Computed values

1. ScGaO2 (space group P-3): r²SCAN net moment 0.00 μB per atom
2. NiB8 (space group P-1): r²SCAN volume 7.4 Å³ per atom
3. TiMo3B8 (space group Pm): r²SCAN shear modulus 207 GPa, Young's modulus 506 GPa
4. CoPdGe (space group Pnma), u: 9.7, j: 1.23, double counting: fixed, bands: pbesol, kelvin: 840: PBEsol+DMFT at 840 K with U = 9.7 eV, J = 1.23 eV and a fixed double counting magnetic ions' share of the states at the poorer edge of the gap by DMFT, taken as 0 if there is no gap or a wide band sets it 0.00 %
5. Al4Ge3 (space group P-4m2): PET-MAD, harmonic, on a structure that the potential relaxed and DFT didn't lowest optical phonon at Γ (negative if imaginary) by a learned potential 11 cm⁻¹, highest phonon at Γ without the LO shift by a learned potential 370 cm⁻¹, lowest phonon among the waves that double the cell (negative if imaginary) by a learned potential 5 cm⁻¹, most imaginary phonon (negative, or 0 if there is none) by a learned potential 0 cm⁻¹, top of the phonon spectrum by a learned potential 370 cm⁻¹, mean phonon frequency by a learned potential 199 cm⁻¹
6. SrSi8 (space group R-3m): r²SCAN net moment 0.00 μB per atom
7. wurtzite silver monobromide: HSE calculated least direct gap 2.45 eV [measured: AgBr (phase not stated): smallest direct gap 4.44 eV (4.2 K, exciton peak plus binding energy, optical absorption)]
8. Li(CF4)2(PF6) (space group R3): r2SCAN+rVV10 net moment 0.00 μB per atom